Relaxed structures from a DFT study of these cases:
- a 2-atom Pt cluster on θ-TaN(0001), with a full layer of NH in the places of the next N
- a single Pt adatom on θ-TaN(0001), with a full layer of NH in the places of the next N
- a 3-atom Pt cluster on θ-TaN(0001), with a full layer of NH in the places of the next N
- a 4-atom Pt cluster on θ-TaN(0001), with a full layer of NH in the places of the next N
- a 5-atom Pt cluster on θ-TaN(0001), with a full layer of NH in the places of the next N
- a 6-atom Pt cluster on θ-TaN(0001), with a full layer of NH in the places of the next N

They can include metastable forms and reference structures, such as a clean host or a free molecule. Learned potentials proposed many of the starting structures, and made any amorphous part.

A slab (H12N48Pt5Ta48, net moment 3.1 μB), relaxed in r2SCAN+rVV10 with the first 36 atoms held:
113
Lattice="10.1499 0 0 -5.0749 8.79 0 0 0 29.4" pbc="T T F"
Ta 0 0 2
Ta 5.075 0 2
Ta 2.537 1.465 2
Ta 7.612 1.465 2
Ta 0 2.93 2
Ta 5.075 2.93 2
Ta -2.538 4.395 2
Ta 2.537 4.395 2
Ta 0 5.86 2
Ta 5.075 5.86 2
Ta -2.538 7.325 2
Ta 2.537 7.325 2
N 3.383 0 3.44
N 8.458 0 3.44
N 0.846 1.465 3.44
N 5.921 1.465 3.44
N -1.692 2.93 3.44
N 3.383 2.93 3.44
N 0.846 4.395 3.44
N 5.921 4.395 3.44
N -1.692 5.86 3.44
N 3.383 5.86 3.44
N -4.229 7.325 3.44
N 0.846 7.325 3.44
Ta 0 0 4.88
Ta 5.075 0 4.88
Ta 2.537 1.465 4.88
Ta 7.612 1.465 4.88
Ta 0 2.93 4.88
Ta 5.075 2.93 4.88
Ta -2.538 4.395 4.88
Ta 2.537 4.395 4.88
Ta 0 5.86 4.88
Ta 5.075 5.86 4.88
Ta -2.538 7.325 4.88
Ta 2.537 7.325 4.88
N 3.383 0 6.315
N 8.456 0 6.314
N 0.847 1.467 6.313
N 5.92 1.466 6.317
N -1.692 2.93 6.315
N 3.384 2.931 6.318
N 0.846 4.396 6.318
N 5.92 4.394 6.315
N -1.691 5.86 6.317
N 3.383 5.86 6.315
N -4.228 7.323 6.314
N 0.845 7.324 6.315
Ta 0.001 0.003 7.758
Ta 5.074 -0.001 7.771
Ta 2.538 1.465 7.772
Ta 7.615 1.466 7.769
Ta 0 2.93 7.773
Ta 5.078 2.925 7.769
Ta -2.538 4.394 7.771
Ta 2.535 4.391 7.768
Ta -0.006 5.861 7.769
Ta 5.074 5.858 7.766
Ta -2.538 7.328 7.769
Ta 2.535 7.324 7.766
N 3.375 0.016 9.189
N 8.461 0.001 9.165
N 0.853 1.478 9.194
N 5.929 1.457 9.177
N -1.675 2.931 9.189
N 3.377 2.91 9.186
N 0.831 4.38 9.187
N 5.931 4.392 9.174
N -1.703 5.863 9.177
N 3.382 5.858 9.169
N -4.231 7.329 9.166
N 0.839 7.332 9.174
Ta 5.084 0.006 10.643
Ta 5.106 2.905 10.642
Ta -2.537 4.406 10.643
Ta 2.53 4.382 10.631
Ta -0.038 5.874 10.642
Ta 5.087 5.876 10.634
Ta 2.545 7.343 10.634
Ta 5.063 8.771 10.598
Ta 2.559 1.46 10.671
Ta 7.619 1.456 10.653
Ta -0.017 2.945 10.672
Ta -2.549 7.327 10.654
N 3.434 3.019 11.849
N 0.897 4.483 11.848
N 3.38 5.853 11.85
N 5.917 1.459 11.884
N 5.905 4.4 11.874
N -1.695 5.855 11.884
N 0.857 7.314 11.874
N 5.904 7.311 11.864
N 3.379 8.768 11.863
N 0.818 1.413 12.037
N 8.463 2.856 12.018
N -1.757 8.759 12.016
H 0.346 0.57 12.478
H 7.85 3.373 12.662
H -1.007 8.492 12.667
H 8.451 0.02 12.878
H 5.896 1.493 12.898
H 3.444 3.073 12.866
H 5.825 4.433 12.885
H 0.938 4.519 12.865
H 3.363 5.823 12.862
H -1.654 5.852 12.899
H -4.21 7.323 12.878
H 0.924 7.262 12.884
Pt 2.296 1.085 13.533
Pt -0.209 2.528 13.528
Pt 1.354 2.349 15.579
Pt 3.432 1.098 15.716
Pt -0.772 3.516 15.712

A slab (H12N48Pt5Ta48, net moment 1.1 μB), relaxed in RPBE with the first 36 atoms held:
113
Lattice="10.1499 0 0 -5.0749 8.79 0 0 0 29.4" pbc="T T F"
Ta 0 0 2
Ta 5.075 0 2
Ta 2.537 1.465 2
Ta 7.612 1.465 2
Ta 0 2.93 2
Ta 5.075 2.93 2
Ta -2.538 4.395 2
Ta 2.537 4.395 2
Ta 0 5.86 2
Ta 5.075 5.86 2
Ta -2.538 7.325 2
Ta 2.537 7.325 2
N 3.383 0 3.44
N 8.458 0 3.44
N 0.846 1.465 3.44
N 5.921 1.465 3.44
N -1.692 2.93 3.44
N 3.383 2.93 3.44
N 0.846 4.395 3.44
N 5.921 4.395 3.44
N -1.692 5.86 3.44
N 3.383 5.86 3.44
N -4.229 7.325 3.44
N 0.846 7.325 3.44
Ta 0 0 4.88
Ta 5.075 0 4.88
Ta 2.537 1.465 4.88
Ta 7.612 1.465 4.88
Ta 0 2.93 4.88
Ta 5.075 2.93 4.88
Ta -2.538 4.395 4.88
Ta 2.537 4.395 4.88
Ta 0 5.86 4.88
Ta 5.075 5.86 4.88
Ta -2.538 7.325 4.88
Ta 2.537 7.325 4.88
N 3.383 0.001 6.338
N 8.457 0.001 6.335
N 0.846 1.466 6.336
N 5.921 1.466 6.338
N -1.691 2.93 6.338
N 3.384 2.93 6.339
N 0.845 4.395 6.339
N 5.921 4.394 6.335
N -1.691 5.86 6.338
N 3.383 5.859 6.334
N -4.228 7.324 6.335
N 0.844 7.325 6.335
Ta 0.001 0.003 7.805
Ta 5.074 0 7.815
Ta 2.538 1.466 7.82
Ta 7.615 1.465 7.814
Ta 0 2.931 7.82
Ta 5.076 2.926 7.813
Ta -2.537 4.394 7.815
Ta 2.535 4.39 7.813
Ta -0.004 5.859 7.813
Ta 5.073 5.857 7.809
Ta -2.539 7.328 7.814
Ta 2.535 7.322 7.809
N 8.464 0.002 9.232
N 5.932 1.456 9.243
N 5.928 4.391 9.238
N -1.706 5.866 9.243
N 3.379 5.853 9.232
N -4.231 7.331 9.232
N 0.839 7.329 9.238
N 3.376 0.015 9.255
N 0.853 1.477 9.262
N -1.675 2.932 9.255
N 3.38 2.912 9.253
N 0.832 4.384 9.253
Ta 5.085 0.01 10.727
Ta 7.624 1.457 10.742
Ta 5.099 2.918 10.728
Ta -2.534 4.409 10.727
Ta 2.532 4.385 10.718
Ta -0.023 5.875 10.728
Ta 5.073 5.858 10.716
Ta -2.551 7.331 10.742
Ta 2.536 7.322 10.716
Ta 5.064 8.772 10.689
Ta 2.557 1.46 10.768
Ta -0.015 2.945 10.768
N 5.919 1.462 11.992
N 3.427 3.004 11.967
N 5.922 4.4 11.987
N 0.888 4.47 11.967
N -1.694 5.857 11.992
N 3.385 5.864 11.965
N 0.849 7.329 11.987
N 5.898 7.3 11.971
N 3.372 8.758 11.971
N 8.47 2.851 12.137
N -1.766 8.761 12.137
N 0.826 1.432 12.18
H 0.333 0.577 12.589
H 7.855 3.385 12.773
H -0.996 8.495 12.772
H 8.439 0.007 12.99
H 5.921 1.477 13.011
H 3.439 3.027 12.99
H 5.858 4.442 13.003
H 0.902 4.492 12.99
H -1.682 5.866 13.011
H 3.379 5.853 12.983
H -4.213 7.312 12.99
H 0.917 7.294 13.003
Pt 2.28 1.026 13.743
Pt -0.252 2.488 13.743
Pt 1.214 2.102 15.884
Pt 3.307 0.805 16.01
Pt -0.957 3.267 16.01

A slab (H12N48Pt6Ta48), relaxed in PBEsol with the first 36 atoms held:
114
Lattice="10.1499 0 0 -5.0749 8.79 0 0 0 29.4" pbc="T T F"
Ta 0 0 2
Ta 5.075 0 2
Ta 2.537 1.465 2
Ta 7.612 1.465 2
Ta 0 2.93 2
Ta 5.075 2.93 2
Ta -2.538 4.395 2
Ta 2.537 4.395 2
Ta 0 5.86 2
Ta 5.075 5.86 2
Ta -2.538 7.325 2
Ta 2.537 7.325 2
N 3.383 0 3.44
N 8.458 0 3.44
N 0.846 1.465 3.44
N 5.921 1.465 3.44
N -1.692 2.93 3.44
N 3.383 2.93 3.44
N 0.846 4.395 3.44
N 5.921 4.395 3.44
N -1.692 5.86 3.44
N 3.383 5.86 3.44
N -4.229 7.325 3.44
N 0.846 7.325 3.44
Ta 0 0 4.88
Ta 5.075 0 4.88
Ta 2.537 1.465 4.88
Ta 7.612 1.465 4.88
Ta 0 2.93 4.88
Ta 5.075 2.93 4.88
Ta -2.538 4.395 4.88
Ta 2.537 4.395 4.88
Ta 0 5.86 4.88
Ta 5.075 5.86 4.88
Ta -2.538 7.325 4.88
Ta 2.537 7.325 4.88
N 3.382 0.001 6.307
N 8.458 0.001 6.309
N 0.845 1.465 6.309
N 5.922 1.467 6.309
N -1.692 2.929 6.309
N 3.383 2.931 6.309
N 0.847 4.393 6.309
N 5.92 4.395 6.309
N -1.693 5.859 6.307
N 3.383 5.859 6.309
N 0.847 7.325 6.307
N 5.919 7.325 6.309
Ta -0.001 0 7.76
Ta 5.075 0.001 7.753
Ta 2.537 1.466 7.757
Ta 7.613 1.465 7.76
Ta 0 2.929 7.76
Ta 5.075 2.93 7.76
Ta 2.538 4.395 7.76
Ta 7.612 4.394 7.757
Ta 0 5.859 7.753
Ta 5.074 5.86 7.76
Ta -2.538 7.325 7.753
Ta 2.538 7.325 7.757
N 3.383 0 9.143
N 5.92 1.464 9.149
N 0.845 4.396 9.149
N -1.692 5.86 9.144
N -4.229 7.325 9.149
N 0.845 7.325 9.143
N 8.457 0 9.158
N 0.846 1.464 9.157
N -1.692 2.93 9.157
N 3.383 2.93 9.158
N 5.921 4.395 9.157
N 3.382 5.86 9.157
Ta 2.536 1.467 10.612
Ta 7.605 1.462 10.625
Ta 0.002 2.937 10.624
Ta 5.076 2.923 10.624
Ta 2.53 4.397 10.624
Ta 7.611 4.392 10.612
Ta -0.001 5.861 10.606
Ta 5.08 5.865 10.624
Ta -2.536 7.325 10.606
Ta 2.539 7.325 10.613
Ta -5.069 8.785 10.624
Ta -0.001 8.789 10.606
N 3.381 0.004 11.807
N 8.459 0.001 11.841
N 0.844 1.464 11.841
N 5.92 1.465 11.829
N -1.691 2.929 11.841
N 3.384 2.931 11.841
N 0.845 4.395 11.829
N 5.919 4.396 11.841
N -1.695 5.855 11.807
N 3.384 5.859 11.841
N -4.229 7.325 11.829
N 0.85 7.325 11.807
H 0.872 1.436 12.863
H 5.856 1.358 12.891
H 3.395 2.892 12.864
H -1.68 2.969 12.863
H 5.948 4.425 12.863
H 0.781 4.5 12.891
H -1.677 5.888 12.872
H 3.348 5.869 12.863
H -4.11 7.324 12.89
H 0.809 7.325 12.873
H -1.677 8.761 12.872
H 3.348 8.781 12.863
Pt 5.621 0.966 15.002
Pt 0.545 4.888 15.005
Pt -1.624 6 14.962
Pt -3.67 7.323 15.013
Pt 0.666 7.322 14.958
Pt -1.623 8.645 14.96

A slab (H12N48Pt6Ta48), relaxed in PBEsol with the first 36 atoms held:
114
Lattice="10.1499 0 0 -5.0749 8.79 0 0 0 29.4" pbc="T T F"
Ta 0 0 2
Ta 5.075 0 2
Ta 2.537 1.465 2
Ta 7.612 1.465 2
Ta 0 2.93 2
Ta 5.075 2.93 2
Ta -2.538 4.395 2
Ta 2.537 4.395 2
Ta 0 5.86 2
Ta 5.075 5.86 2
Ta -2.538 7.325 2
Ta 2.537 7.325 2
N 3.383 0 3.44
N 8.458 0 3.44
N 0.846 1.465 3.44
N 5.921 1.465 3.44
N -1.692 2.93 3.44
N 3.383 2.93 3.44
N 0.846 4.395 3.44
N 5.921 4.395 3.44
N -1.692 5.86 3.44
N 3.383 5.86 3.44
N -4.229 7.325 3.44
N 0.846 7.325 3.44
Ta 0 0 4.88
Ta 5.075 0 4.88
Ta 2.537 1.465 4.88
Ta 7.612 1.465 4.88
Ta 0 2.93 4.88
Ta 5.075 2.93 4.88
Ta -2.538 4.395 4.88
Ta 2.537 4.395 4.88
Ta 0 5.86 4.88
Ta 5.075 5.86 4.88
Ta -2.538 7.325 4.88
Ta 2.537 7.325 4.88
N 8.456 0 6.309
N 0.844 1.465 6.307
N 5.922 1.465 6.309
N 3.384 2.931 6.307
N 8.456 2.93 6.309
N 0.845 4.396 6.309
N 5.922 4.396 6.309
N -1.691 5.859 6.309
N 3.384 5.862 6.309
N 0.847 7.324 6.309
N 5.92 7.324 6.309
N -1.691 8.789 6.307
Ta 10.148 -0.001 7.755
Ta 2.537 1.465 7.751
Ta 7.612 1.465 7.76
Ta -0.002 2.931 7.755
Ta 5.076 2.931 7.755
Ta -2.538 4.395 7.762
Ta 2.538 4.397 7.755
Ta 0 5.86 7.76
Ta 5.075 5.86 7.76
Ta -2.537 7.323 7.755
Ta 2.537 7.325 7.762
Ta 0.001 8.789 7.755
N 3.381 0.003 9.144
N 0.849 1.465 9.144
N 5.92 1.465 9.148
N 3.381 2.927 9.144
N 0.846 4.394 9.148
N -4.229 7.326 9.148
N 8.457 0.001 9.159
N 8.457 2.929 9.159
N 5.921 4.396 9.159
N -1.691 5.859 9.159
N 3.384 5.861 9.159
N 0.846 7.324 9.159
Ta 5.076 0.003 10.61
Ta 2.537 1.465 10.605
Ta 7.602 1.465 10.628
Ta 0.002 2.933 10.61
Ta 5.076 2.927 10.61
Ta -2.538 4.395 10.626
Ta 2.534 4.395 10.61
Ta 0.005 5.851 10.628
Ta 5.08 5.869 10.628
Ta -2.541 7.325 10.61
Ta 2.537 7.325 10.626
Ta -5.073 8.787 10.61
N 8.464 0.003 11.842
N 0.839 1.465 11.807
N 5.915 1.465 11.828
N -1.686 2.927 11.842
N 3.386 2.935 11.807
N 0.848 4.39 11.828
N 5.915 4.391 11.842
N -1.692 5.867 11.842
N 3.382 5.853 11.842
N -4.227 7.33 11.828
N 0.84 7.329 11.842
N -1.689 8.785 11.807
H 3.363 0.035 12.871
H 8.538 0.015 12.863
H 0.887 1.465 12.872
H 5.792 1.464 12.889
H -1.613 2.914 12.863
H 3.363 2.895 12.871
H 0.911 4.284 12.889
H 5.867 4.332 12.863
H 3.355 5.782 12.863
H -1.719 5.936 12.863
H -4.165 7.437 12.889
H 0.792 7.386 12.863
Pt 3.301 0.143 14.963
Pt 1.013 1.467 14.963
Pt 5.35 1.463 15.01
Pt 3.304 2.786 14.964
Pt 1.136 3.901 15.009
Pt -3.944 7.823 15.009

A slab (H12N48Pt6Ta48, net moment 1.2 μB), relaxed in PBEsol with the first 36 atoms held:
114
Lattice="10.1499 0 0 -5.0749 8.79 0 0 0 29.4" pbc="T T F"
Ta 0 0 2
Ta 5.075 0 2
Ta 2.537 1.465 2
Ta 7.612 1.465 2
Ta 0 2.93 2
Ta 5.075 2.93 2
Ta -2.538 4.395 2
Ta 2.537 4.395 2
Ta 0 5.86 2
Ta 5.075 5.86 2
Ta -2.538 7.325 2
Ta 2.537 7.325 2
N 3.383 0 3.44
N 8.458 0 3.44
N 0.846 1.465 3.44
N 5.921 1.465 3.44
N -1.692 2.93 3.44
N 3.383 2.93 3.44
N 0.846 4.395 3.44
N 5.921 4.395 3.44
N -1.692 5.86 3.44
N 3.383 5.86 3.44
N -4.229 7.325 3.44
N 0.846 7.325 3.44
Ta 0 0 4.88
Ta 5.075 0 4.88
Ta 2.537 1.465 4.88
Ta 7.612 1.465 4.88
Ta 0 2.93 4.88
Ta 5.075 2.93 4.88
Ta -2.538 4.395 4.88
Ta 2.537 4.395 4.88
Ta 0 5.86 4.88
Ta 5.075 5.86 4.88
Ta -2.538 7.325 4.88
Ta 2.537 7.325 4.88
N 3.382 0 6.309
N 0.847 1.466 6.308
N 5.921 1.464 6.308
N -1.692 2.93 6.308
N 3.383 2.93 6.309
N 0.845 4.397 6.309
N 5.921 4.394 6.309
N -1.692 5.86 6.309
N 3.382 5.861 6.31
N -4.228 7.325 6.307
N 0.846 7.324 6.312
N 3.382 8.789 6.31
Ta 0.001 0.002 7.75
Ta 5.077 0 7.759
Ta 2.541 1.468 7.757
Ta 7.611 1.464 7.756
Ta -0.003 2.929 7.755
Ta 5.076 2.932 7.755
Ta 2.535 4.397 7.758
Ta 7.611 4.393 7.757
Ta -0.003 5.857 7.759
Ta 5.072 5.864 7.757
Ta -2.535 7.324 7.758
Ta 2.534 7.327 7.764
N -4.225 7.325 9.147
N 0.851 1.479 9.151
N 5.927 1.462 9.162
N 3.388 2.937 9.155
N 8.452 2.915 9.162
N 0.839 4.386 9.156
N 5.92 4.401 9.152
N -1.698 5.853 9.157
N 3.37 5.881 9.173
N 0.849 7.326 9.174
N -1.68 8.789 9.16
N 3.368 8.785 9.182
Ta 0.025 0.014 10.582
Ta 2.553 1.474 10.624
Ta 7.611 1.457 10.631
Ta 0.01 2.923 10.618
Ta 5.074 2.945 10.609
Ta 2.528 4.39 10.609
Ta 7.603 4.393 10.618
Ta -0.02 5.832 10.618
Ta 5.081 5.873 10.61
Ta -2.535 7.321 10.625
Ta 0.001 8.783 10.612
Ta 2.507 7.331 10.675
N 0.858 1.457 11.839
N 3.378 2.936 11.843
N 5.906 4.414 11.829
N -1.707 5.862 11.849
N 5.914 7.331 11.834
N 3.496 8.785 11.806
N 3.38 0.004 11.856
N 5.895 1.555 11.92
N 0.84 4.389 11.85
N 3.387 5.798 11.88
N 0.771 7.269 11.923
N 8.383 2.966 11.969
H -0.944 3.175 12.583
H 5.357 1.023 12.652
H 3.749 5.632 12.846
H 3.67 8.729 12.831
H 0.793 1.37 12.86
H 3.396 2.954 12.864
H 5.958 4.357 12.853
H 0.953 4.491 12.865
H -1.73 5.835 12.871
H 5.756 7.342 12.865
H 0.326 7.438 12.871
H -1.743 8.769 12.879
Pt 7.358 1.847 13.428
Pt 2.259 7.054 13.528
Pt 6.372 0.101 14.945
Pt 4.273 7.189 14.949
Pt 8.788 0.765 15.278
Pt 7.022 2.478 15.84

A slab (H12N48Pt6Ta48, net moment 1.7 μB), relaxed in PBEsol with the first 36 atoms held:
114
Lattice="10.1499 0 0 -5.0749 8.79 0 0 0 29.4" pbc="T T F"
Ta 0 0 2
Ta 5.075 0 2
Ta 2.537 1.465 2
Ta 7.612 1.465 2
Ta 0 2.93 2
Ta 5.075 2.93 2
Ta -2.538 4.395 2
Ta 2.537 4.395 2
Ta 0 5.86 2
Ta 5.075 5.86 2
Ta -2.538 7.325 2
Ta 2.537 7.325 2
N 3.383 0 3.44
N 8.458 0 3.44
N 0.846 1.465 3.44
N 5.921 1.465 3.44
N -1.692 2.93 3.44
N 3.383 2.93 3.44
N 0.846 4.395 3.44
N 5.921 4.395 3.44
N -1.692 5.86 3.44
N 3.383 5.86 3.44
N -4.229 7.325 3.44
N 0.846 7.325 3.44
Ta 0 0 4.88
Ta 5.075 0 4.88
Ta 2.537 1.465 4.88
Ta 7.612 1.465 4.88
Ta 0 2.93 4.88
Ta 5.075 2.93 4.88
Ta -2.538 4.395 4.88
Ta 2.537 4.395 4.88
Ta 0 5.86 4.88
Ta 5.075 5.86 4.88
Ta -2.538 7.325 4.88
Ta 2.537 7.325 4.88
N 3.383 0 6.31
N 8.457 0.001 6.31
N 0.845 1.464 6.31
N 5.92 1.466 6.31
N -1.692 2.93 6.31
N 3.382 2.929 6.309
N 0.845 4.394 6.31
N 5.922 4.395 6.31
N -1.691 5.86 6.31
N 3.383 5.86 6.309
N -4.228 7.325 6.31
N 0.845 7.327 6.31
Ta 5.074 0.004 7.757
Ta 2.535 1.462 7.757
Ta 7.61 1.468 7.757
Ta -0.001 2.926 7.757
Ta 5.071 2.936 7.76
Ta -2.534 4.396 7.757
Ta 2.536 4.393 7.752
Ta 0.007 5.86 7.76
Ta 5.077 5.86 7.752
Ta -2.534 7.324 7.757
Ta 2.536 7.327 7.752
Ta 5.071 8.784 7.761
N 3.383 0 9.154
N 0.836 1.448 9.159
N 5.91 1.482 9.159
N -1.692 2.93 9.154
N 3.377 2.935 9.169
N 0.853 4.392 9.169
N 5.92 4.403 9.169
N -1.672 5.86 9.159
N 3.383 5.86 9.179
N 0.853 7.328 9.169
N 5.92 7.317 9.169
N 3.377 8.785 9.169
Ta 5.066 0.034 10.619
Ta 2.512 1.441 10.619
Ta 7.587 1.489 10.618
Ta -0.009 2.896 10.619
Ta 5.059 2.957 10.623
Ta -2.504 4.405 10.619
Ta 2.528 4.38 10.618
Ta 0.031 5.86 10.623
Ta 5.092 5.86 10.618
Ta -2.504 7.315 10.619
Ta 2.528 7.34 10.618
Ta 5.059 8.763 10.624
N 3.383 5.86 11.731
N 3.383 0 11.853
N 8.407 0.075 11.949
N 0.83 1.438 11.856
N 5.905 1.492 11.856
N -1.692 2.93 11.853
N 3.33 2.855 11.949
N 6.012 4.404 11.949
N -1.66 5.86 11.856
N 0.807 7.408 11.949
N 0.808 4.311 11.95
N -4.137 7.314 11.951
H 0.218 4.612 12.749
H -4.109 7.982 12.745
H 8.942 0.443 12.758
H 3.877 2.495 12.754
H 6.05 3.748 12.752
H 3.387 5.859 12.773
H 0.221 7.117 12.755
H 3.382 0 12.877
H 5.993 1.338 12.868
H 0.918 1.593 12.868
H -1.692 2.931 12.876
H -1.84 5.861 12.868
Pt 2.358 4.086 13.454
Pt 5.433 5.86 13.454
Pt 2.36 7.632 13.455
Pt 4.158 4.518 15.146
Pt 1.833 5.859 15.148
Pt 4.159 7.201 15.148

A slab (H12N48Pt6Ta48), relaxed in PBEsol with the first 36 atoms held:
114
Lattice="10.1499 0 0 -5.0749 8.79 0 0 0 29.4" pbc="T T F"
Ta 0 0 2
Ta 5.075 0 2
Ta 2.537 1.465 2
Ta 7.612 1.465 2
Ta 0 2.93 2
Ta 5.075 2.93 2
Ta -2.538 4.395 2
Ta 2.537 4.395 2
Ta 0 5.86 2
Ta 5.075 5.86 2
Ta -2.538 7.325 2
Ta 2.537 7.325 2
N 3.383 0 3.44
N 8.458 0 3.44
N 0.846 1.465 3.44
N 5.921 1.465 3.44
N -1.692 2.93 3.44
N 3.383 2.93 3.44
N 0.846 4.395 3.44
N 5.921 4.395 3.44
N -1.692 5.86 3.44
N 3.383 5.86 3.44
N -4.229 7.325 3.44
N 0.846 7.325 3.44
Ta 0 0 4.88
Ta 5.075 0 4.88
Ta 2.537 1.465 4.88
Ta 7.612 1.465 4.88
Ta 0 2.93 4.88
Ta 5.075 2.93 4.88
Ta -2.538 4.395 4.88
Ta 2.537 4.395 4.88
Ta 0 5.86 4.88
Ta 5.075 5.86 4.88
Ta -2.538 7.325 4.88
Ta 2.537 7.325 4.88
N 3.382 0.001 6.307
N 8.458 0 6.311
N 0.845 1.464 6.31
N 5.92 1.467 6.306
N -1.692 2.931 6.309
N 3.384 2.93 6.308
N 0.845 4.394 6.308
N 5.921 4.396 6.31
N -1.691 5.859 6.309
N 3.384 5.86 6.31
N -4.23 7.325 6.309
N 0.846 7.324 6.307
Ta 5.077 0 7.75
Ta -2.536 7.323 7.749
Ta 2.536 1.464 7.756
Ta 7.611 1.466 7.755
Ta -0.002 2.927 7.76
Ta 5.073 2.934 7.758
Ta -2.538 4.395 7.759
Ta 2.537 4.395 7.756
Ta 0.003 5.858 7.758
Ta 5.074 5.863 7.762
Ta 2.537 7.325 7.761
Ta 5.074 8.786 7.763
N 3.391 0.006 9.143
N -1.679 5.855 9.15
N 5.915 7.327 9.142
N 0.838 1.448 9.169
N 5.914 1.47 9.151
N 3.378 2.926 9.154
N 8.454 2.934 9.156
N 0.842 4.39 9.157
N 5.915 4.41 9.166
N 3.385 5.871 9.162
N 0.853 7.324 9.158
N 3.386 8.779 9.165
Ta 5.075 0.017 10.597
Ta 2.541 1.457 10.614
Ta 7.599 1.478 10.602
Ta -0.009 2.921 10.618
Ta 5.064 2.935 10.617
Ta -2.536 4.402 10.62
Ta 2.532 4.385 10.599
Ta 0.008 5.852 10.631
Ta -2.495 7.319 10.589
Ta 2.529 7.333 10.633
Ta 5.073 5.876 10.659
Ta 5.061 8.773 10.67
N 3.39 0.01 11.84
N 8.396 0.049 11.815
N 0.87 1.488 11.847
N 5.915 1.474 11.836
N 3.376 2.925 11.836
N 8.452 2.931 11.839
N 0.854 4.364 11.841
N 5.94 4.367 11.848
N -1.681 5.843 11.838
N 3.345 5.808 11.813
N -4.059 7.319 11.8
N 0.794 7.309 11.965
H 0.18 7.998 12.512
H 3.283 5.801 12.848
H 8.347 0 12.869
H 0.853 1.425 12.872
H 5.953 1.46 12.858
H 3.338 2.932 12.857
H 8.447 2.906 12.861
H 0.888 4.346 12.864
H 5.919 4.422 12.871
H -1.716 5.899 12.859
H -1.811 8.783 12.857
Pt 5.339 7.327 13.505
Pt 1.55 6.851 13.772
Pt 3.326 8.134 14.915
H 1.199 1.298 15.404
Pt 4.976 6.157 15.732
Pt -4.499 8.654 15.668
Pt 2.423 5.966 15.906

A slab (H12N48Pt6Ta48), relaxed in PBEsol with the first 36 atoms held:
114
Lattice="10.1499 0 0 -5.0749 8.79 0 0 0 29.4" pbc="T T F"
Ta 0 0 2
Ta 5.075 0 2
Ta 2.537 1.465 2
Ta 7.612 1.465 2
Ta 0 2.93 2
Ta 5.075 2.93 2
Ta -2.538 4.395 2
Ta 2.537 4.395 2
Ta 0 5.86 2
Ta 5.075 5.86 2
Ta -2.538 7.325 2
Ta 2.537 7.325 2
N 3.383 0 3.44
N 8.458 0 3.44
N 0.846 1.465 3.44
N 5.921 1.465 3.44
N -1.692 2.93 3.44
N 3.383 2.93 3.44
N 0.846 4.395 3.44
N 5.921 4.395 3.44
N -1.692 5.86 3.44
N 3.383 5.86 3.44
N -4.229 7.325 3.44
N 0.846 7.325 3.44
Ta 0 0 4.88
Ta 5.075 0 4.88
Ta 2.537 1.465 4.88
Ta 7.612 1.465 4.88
Ta 0 2.93 4.88
Ta 5.075 2.93 4.88
Ta -2.538 4.395 4.88
Ta 2.537 4.395 4.88
Ta 0 5.86 4.88
Ta 5.075 5.86 4.88
Ta -2.538 7.325 4.88
Ta 2.537 7.325 4.88
N 8.457 0.001 6.307
N 0.848 1.469 6.308
N 5.919 1.466 6.308
N -1.692 2.931 6.309
N 3.383 2.932 6.31
N 0.846 4.394 6.311
N 5.921 4.397 6.311
N -1.694 5.859 6.311
N 3.384 5.858 6.309
N -4.227 7.322 6.308
N 0.843 7.324 6.31
N -1.693 8.789 6.31
Ta -0.002 0.004 7.742
Ta 5.077 0.001 7.759
Ta 2.543 1.468 7.755
Ta 7.609 1.466 7.757
Ta -0.002 2.928 7.762
Ta 5.077 2.934 7.755
Ta 2.535 4.398 7.761
Ta 7.61 4.393 7.76
Ta -0.005 5.855 7.757
Ta 5.072 5.863 7.757
Ta -2.537 7.323 7.758
Ta 2.531 7.329 7.752
N 8.438 0.004 9.139
N 0.853 1.472 9.144
N -4.23 7.326 9.13
N 0.846 7.328 9.139
N 3.4 0 9.164
N 5.934 1.458 9.153
N 3.383 2.944 9.153
N 8.457 2.907 9.166
N 0.84 4.38 9.162
N 5.922 4.406 9.154
N -1.699 5.854 9.156
N 3.369 5.876 9.151
Ta 0.043 0.007 10.562
Ta 2.568 1.473 10.602
Ta 5.06 2.98 10.606
Ta 7.603 4.383 10.634
Ta -0.02 5.82 10.614
Ta 5.067 5.898 10.649
Ta -2.53 7.316 10.642
Ta 2.493 7.308 10.633
Ta 7.601 1.444 10.679
Ta -0.009 2.901 10.662
Ta 2.525 4.407 10.653
Ta 0.022 8.774 10.653
N 3.496 8.694 11.701
N 3.357 0.014 11.831
N 0.914 1.413 11.817
N 5.781 1.57 11.784
N 3.379 2.915 11.841
N -1.685 3.02 11.842
N 0.844 4.39 11.848
N 5.932 4.403 11.833
N 3.431 5.807 11.84
N -1.697 5.852 11.843
N 0.748 7.211 11.81
N -4.187 7.367 11.841
H 3.632 8.581 12.747
H 0.959 1.195 12.824
H 3.423 2.913 12.863
H 5.907 4.42 12.859
H 0.855 4.486 12.87
H -1.671 5.862 12.867
H -1.753 8.774 12.856
Pt 6.578 1.208 13.46
Pt -1.247 2.177 13.568
Pt 1.345 7.464 13.678
Pt 3.514 6.075 13.829
Pt 5.773 7.485 13.808
H -3.32 8.639 14.007
H 1.576 5.875 14.091
H 5.095 5.73 14.197
Pt 3.487 8.602 14.737
H 9.286 1.415 15.106
H 1.919 8.012 15.287
